DFT results

| formula | symmetry | case | method | calculated G0W0 direct quasiparticle gap [eV] |
|---|---|---|---|---|
| KCa3GaAl2Ge3O14 | Cm | gap: G0W0 | G0W0 from r²SCAN | 6.15 |
| Ba3In2O6 | I4/mmm | - | G0W0 from r²SCAN | 3.17 |